Simulation summary

Within MS-B86bl, a neutral Mo-on-Hf antisite (MoHf) (9-fold site) in hafnium tantalum molybdenum silicide Hf2TaMoSi2 [No. 26] (24-atom simulation cell) is found to have a near-Fermi-level density of states (DOS, window half-width ≈ 0.4 eV) of 0.372 states/eV per atom.